First-principles data

Crystal  System  Method  Remark  Log10 of the rate of crossing the barrier in s⁻¹ (from the gas at 1 Torr, per free site, 25 °C)  Log10 of the rate of crossing the barrier in s⁻¹ (from the gas at 1 Torr, per free site, 250 °C)  Log10 of the rate of crossing the barrier in s⁻¹ (from the gas at 1 Torr, per free site, 600 °C)  Log10 of the rate constant of crossing the barrier in s⁻¹ (from the adsorbed state, 25 °C)  Log10 of the rate constant of crossing the barrier in s⁻¹ (from the adsorbed state, 250 °C)  Log10 of the rate constant of crossing the barrier in s⁻¹ (from the adsorbed state, 600 °C)
hydroxylated α-cristobalite SiO2(101) (4.9 OH/nm², single silanols)  etch step (*O)3SiF + H2O(g) → (*O)2SiF(OH) + *OH (H2O breaking the Si-O back bond; biaxially strained by -4%), simulation box with 1.50 nm² in-plane area  transition-state theory on HSE06-D3(BJ)//r²SCAN+rVV10 with a CCSD(T) cluster correction  r2SCAN+rVV10 missed its lab check on barriers  -21.7  -11.6  -6.1  -21.4  -7.1  0.4